Computed values

According to MACE-MPA-0 (machine-learned potential), CaLaSi2 in Cmcm has a shear modulus (VRH average) of 41.57 GPa, a Hill-averaged Young's modulus of 100.0 GPa, a Poisson's ratio (Hill) of 0.203, a polycrystalline longitudinal elastic wave velocity v_l of 5.316 km/s, a transverse elastic wave velocity in the polycrystal of 3.245 km/s and a θ_D from elastic constants of 366.2 K.
At the PET-OMat-S (machine-learned potential) level, the (100) surface plane of Ga2BN3 in Imm2 (5.9 Å film) shows a γ_surf of 1.30 J/m².